Task: estimate the DFT-PBE result for the (110) surface of zinc-blende GaSb (11.0 Å slab).
Answer: electron affinity 4.06 eV
In the lab, it shows an electron affinity of 4.06 eV (single crystal, (110) face, photoelectric threshold minus gap).

Task: estimate the DFT-r2SCAN result for the nickel boride Ni2B (space group I4/mcm).
Answer: formation energy -0.29 eV per atom
Experimentally, it has a formation enthalpy of -63.8 kJ/mol, or -0.22 eV/atom (tetragonal, 298 K).

Task: estimate the HSE06@PBE result for the potassium zinc hydride K3ZnH5 (space group I4/mcm).
Answer: calculated widest gap near the Fermi level 4.803 eV and calculated gap between filled and empty levels 4.803 eV

Task: estimate the DFT-PBE result for a substitutional Se impurity at the I site (Se_{I}) in AlNaAsI (space group Fmmm) (with 12.5% selenium and +1% equibiaxial strain parallel to (010) in the ordered crystal's frame).
Answer: lattice constant a 6.981 Å, lattice constant b 11.00 Å, lattice constant c 11.83 Å, mean distance from the doped site to its 2 nearest neighbours 2.491 Å and change in volume per atom -0.686 %

Task: estimate the PBE0@PBE result for a (110) film of InP (about 8 Å thick).
Answer: ionization energy 5.97 eV

Task: estimate the DFT-PBE result for ordered AgCl0.5Br0.5 (space group Imma).
Answer: lattice constant a 8.102 Å, lattice constant b 11.46 Å and lattice constant c 8.087 Å

Task: estimate the DFT-r2SCAN result for the (0001) surface of Ti3Pb (space group P63/mmc) (9.5 Å film).
Answer: work function 4.24 eV

Task: estimate the DFT-PBE result for ordered GaP0.5Sb0.5 (space group R3m).
Answer: formation energy -0.21 eV per atom

Q: What does MACE-MPA-0 (machine-learned potential) give for IrNi2Pt2Al5 (space group Cm)?
A: The bulk modulus is 152 GPa.

Q: What does DFT-HSE06 give for neutral antisite Sc on the In sublattice (Sc_{In}) (site 1 of 3) in ordered Sc0.5In0.5N (space group P3m1) (supercell of 36 atoms)?
A: The calculated widest gap near the Fermi level is 2.323 eV and the calculated gap between filled and empty levels is 2.323 eV.

Q: What does PBE+D3(BJ) give for a substitutional Bi impurity at the Se site (Bi_{Se}) in MoWSe2Te2 (space group P-6m2) (1 out of 8)?
A: The lattice constant a is 3.412 Å, the lattice constant c is 13.07 Å, the mean distance from the doped site to its 3 nearest neighbours is 2.814 Å and the change in volume per atom is 1.003 %.

Task: estimate the DFT-PBEsol result for a substitutional Sb impurity at the Ge site (Sb_{Ge}) (next to 3 Ni and 3 Pt) in Ni4Pt3Ge3Si (space group P3m1) (x_Sb = 11.1%).
Answer: density of states within about 0.4 eV of the Fermi level 0.379 states/eV per atom

Task: estimate the DFT-PBE result for zinc-blende SnC (space group F-43m).
Answer: lattice constant a 5.087 Å, density 6.594 g/cm³, mean distance to the nearest neighbour 2.203 Å and mean distance from Sn to its 4 nearest neighbours 2.203 Å

Q: What does DFT-PBE give for Pt12GaGeSn2 (space group I4/mmm)?
A: The density is 17.55 g/cm³, the mean distance to the nearest neighbour is 2.796 Å, the lattice constant a is 5.676 Å, the lattice constant c is 15.98 Å, the mean distance from Ga to its 12 nearest neighbours is 2.799 Å and the mean distance from Ge to its 12 nearest neighbours is 2.807 Å.

Task: estimate the PBE+D3(BJ) result for TlGaSeTe (space group R3m).
Answer: formation energy -0.20 eV per atom

Task: estimate the PET-OMAD-S (machine-learned potential) result for a neutral Cu-on-Si antisite in Cu2ZnSiSe4 (space group I-4) (32-atom cell, from the pure elements).
Answer: formation energy 1.41 eV